Simulation summary

When Sc₂Ti₂Se₇ in No. 12 is calculated with GGA-PBEsol, the theoretical density is 4.220 g/cm3, the average nearest-neighbor distance is 2.461 angstrom, the a-axis lattice constant is 7.716 angstrom, the cell parameter along the b axis is 11.50 angstrom, the cell length c is 6.586 angstrom and the β (conventional cell) is 95.89 °. We ran r²SCAN+rVV10 on Sb₂Se in No. 129 (remark: doubtful: it includes the strain energy of another functional's geometry) and found that its formation energy is 0.2 eV atom⁻¹. We ran GGA-PBE on a nanosheet of In₂Ga₄Se₃S₃ (remark: doubtful) and found that its E_vac − E_CBM is 4.0 eV. When RuSi in No. 221 (in the CoSi lattice) is calculated with GGA-PBEsol, the density of states N(E) averaged over approximately E_F ± 0.2 eV is 0.110 states/eV per atom.